Computed values

Task: estimate the r2SCAN result for spinel Y2ZnS4.
Answer: highest phonon frequency ω_max 352 cm-1, maximum longitudinal phonon frequency at the Gamma point 345 cm-1, average phonon frequency ⟨ω⟩ 194 cm-1, Debye temperature from the mean phonon frequency 372 K, largest phonon band gap 0 cm-1 and zero-point energy correction 36.0 meV/atom

Task: estimate the r2SCAN result for strontium metavanadate (SrV2O6) in Pnma, No. 62 (600 K).
Answer: phonon frequency at which cumulative κ_lat reaches 50% of the total 81 cm-1 and phonon frequency at which cumulative κ_lat reaches 90% of the total 601 cm-1

Task: estimate the HSE06 + SOC result for free holes in calcium metavanadate (CaV2O6) in C2/m, No. 12 (remark: The holes are so heavy that they may hop rather than move in bands, which the calculation assumes).
Answer: Seebeck coefficient (1e+18 cm⁻³ doping, 900 K) 893 uV/K, Seebeck coefficient (1e+19 cm⁻³ doping, 900 K) 695 uV/K, Seebeck coefficient (1e+20 cm⁻³ doping, 900 K) 497 uV/K and Seebeck coefficient (1e+21 cm⁻³ doping, 900 K) 298 uV/K

Q: What does HSE06 + SOC give for free holes in MgCd4Se5 in R3m, No. 160?
A: The Seebeck coefficient (1e+18 cm⁻³ doping, 300 K) is 451 uV/K, the Seebeck coefficient (1e+19 cm⁻³ doping, 300 K) is 258 uV/K, the Seebeck coefficient (1e+20 cm⁻³ doping, 300 K) is 108 uV/K and the Seebeck coefficient (1e+21 cm⁻³ doping, 300 K) is 42 uV/K.

Task: estimate the HSE06 + SOC result for n-type carriers in copper gallium sulfide (CuGaS2) in Pmn21, No. 31.
Answer: maximum power factor per unit relaxation time (PF/τ) for Seebeck magnitudes ≥ 100 μV/K at 600 K 4.5 ×10¹⁰ W/(m K² s) and maximum power factor per unit relaxation time (PF/τ) for Seebeck magnitudes ≥ 100 μV/K at 900 K 11 ×10¹⁰ W/(m K² s)

Q: What does r2SCAN give for Sc2SeO6 in P321, No. 150?
A: The highest phonon frequency ω_max is 805 cm-1, the maximum longitudinal phonon frequency at the Gamma point is 794 cm-1, the average phonon frequency ⟨ω⟩ is 411 cm-1, the Debye temperature from the mean phonon frequency is 789 K, the largest phonon band gap is 15 cm-1 and the zero-point energy correction is 76.5 meV/atom.

Q: What does r²SCAN + SOC give for free holes in half-Heusler LiInGe in F-43m, No. 216 (remark: The undoped crystal's own electrons and holes change the coefficient by 10 μV/K or more up to 10¹⁸ per cm³ at 300 K, up to 10¹⁹ at 600 K and up to 10²⁰ at 900 K, and the second set's often at heavier doping and lower temperature too. Those values, of which some even have their sign reversed, hang on the gap, and on giving electrons and holes the same relaxation time. r2SCAN can close a real gap)?
A: The maximum power factor per unit relaxation time (PF/τ) for Seebeck magnitudes ≥ 100 μV/K at room temperature is 7.3 ×10¹⁰ W/(m K² s).

Task: estimate the HSE06 + SOC result for free holes in In2SnTe4 in I-4, No. 82.
Answer: Seebeck coefficient (1e+18 cm⁻³ doping, 300 K) 568 uV/K, Seebeck coefficient (1e+19 cm⁻³ doping, 300 K) 372 uV/K, Seebeck coefficient (1e+20 cm⁻³ doping, 300 K) 186 uV/K and Seebeck coefficient (1e+21 cm⁻³ doping, 300 K) 56 uV/K

Q: What does r²SCAN+U give for CuNiCr2O8 in C2/m, No. 12?
A: The magnetic moment per atom is 0.0 μB/atom.

Task: estimate the r2SCAN result for paradamite (Zn2(AsO4)(OH)).
Answer: highest phonon frequency ω_max 3604 cm-1, maximum longitudinal phonon frequency at the Gamma point 3603 cm-1, average phonon frequency ⟨ω⟩ 521 cm-1, Debye temperature from the mean phonon frequency 999 K, largest phonon band gap 2611 cm-1 and zero-point energy correction 96.8 meV/atom

Q: What does HSE06 give for the 2p3/2 core orbital of calcium in C15 CaPd2 in Fd-3m, No. 227?
A: The Fermi-level-referenced binding energy (BE) is 345.34 eV.

Q: What does r2SCAN give for Cs4SrSn3Se9 in R3, No. 146?
A: The powder d_eff is 17.2 pm/V, the maximum second-order NLO coefficient d for co-polarized fundamental and SH waves is 28.7 pm/V and the Miller's rule coefficient Δ is 0.288 pm/V.

Task: estimate the r²SCAN+U result for CdV2(P2O7)2 in P-1, No. 2.
Answer: mean on-site interatomic force constant (IFC) for Cd 86 N/m, mean on-site interatomic force constant (IFC) for V 341 N/m, mean on-site interatomic force constant (IFC) for P 1010 N/m and mean on-site interatomic force constant (IFC) for O 372 N/m

Q: What does r²SCAN + SOC give for SrPtGeO5 in C2/c, No. 15 (remark: The undoped crystal's own electrons and holes change the coefficient by 10 μV/K or more up to 10¹⁹ per cm³ at 600 K and up to 10²⁰ at 900 K, and the second set's often at heavier doping and lower temperature too. Those values, of which some even have their sign reversed, hang on the gap, and on giving electrons and holes the same relaxation time. r2SCAN usually makes a gap too narrow. HSE06 gives these bands a gap of 1.90 eV)?
A: The intrinsic thermopower at 600 K is -148 uV/K and the intrinsic thermopower at 900 K is -79 uV/K.

Task: estimate the r2SCAN result for half-Heusler ScRhTe (300 K).
Answer: phonon frequency at which cumulative κ_lat reaches 50% of the total 70 cm-1 and phonon frequency at which cumulative κ_lat reaches 90% of the total 123 cm-1

Task: estimate the r2SCAN result for Rb2Pd3S4 in Fmmm, No. 69 (600 K).
Answer: phonon frequency at which cumulative κ_lat reaches 50% of the total 89 cm-1 and phonon frequency at which cumulative κ_lat reaches 90% of the total 159 cm-1

Task: estimate the r²SCAN+U and HSE06 result for Sr2FeGaO5 in Cmc21, No. 36.
Answer: frequency of the highest polar LO mode 695 cm-1

Q: What does r2SCAN give for LiCrS2 in P-3m1?
A: The magnetic moment per atom is 0.0 μB/atom.

Task: estimate the HSE06 result for K2MnS2 in Ibam, No. 72.
Answer: electronic part of the relative permittivity (εel) 3.53, refractive index (RI) 1.88, birefringence 0.158, electronic zero-frequency reflectivity R(0) 0.093 and electronic part of the polarisability (αel) 14.3 Å³ per formula unit

Q: What does r²SCAN + SOC give for n-type carriers in InSiTe in R-3m, No. 166 (remark: The undoped crystal's own electrons and holes change the coefficient by 10 μV/K or more up to 10¹⁸ per cm³ at 600 K and up to 10¹⁹ at 900 K, and the second set's often at heavier doping and lower temperature too. Those values hang on the gap, and on giving electrons and holes the same relaxation time. r2SCAN usually makes a gap too narrow. HSE06 gives these bands a gap of 0.78 eV)?
A: The Seebeck coefficient (1e+18 cm⁻³ doping, 900 K) is -209 uV/K, the Seebeck coefficient (1e+19 cm⁻³ doping, 900 K) is -392 uV/K, the Seebeck coefficient (1e+20 cm⁻³ doping, 900 K) is -246 uV/K and the Seebeck coefficient (1e+21 cm⁻³ doping, 900 K) is -100 uV/K.

Task: estimate the r2SCAN result for NaClO3 in P213 (remark: signs depend on the cell's orientation).
Answer: d14 (SHG) -0.31 pm/V

Task: estimate the r²SCAN+U result for FeSn(PO4)2 in P21/m (at 300 K).
Answer: a-axis lattice thermal conductivity 6.1 W/mK, lattice thermal conductivity along [010] 6.3 W/mK and c-axis lattice thermal conductivity 5.0 W/mK

Task: estimate the HSE06 result for the Cs 3d5/2 core level of Cs4SnO4 in P21/c.
Answer: binding energy relative to the valence band maximum 719.04 eV

Task: estimate the r2SCAN result for Ca4GeSi in R-3m, No. 166 (300 K).
Answer: a-axis lattice thermal conductivity 5.1 W/mK, lattice thermal conductivity along [010] 5.1 W/mK and c-axis lattice thermal conductivity 5.3 W/mK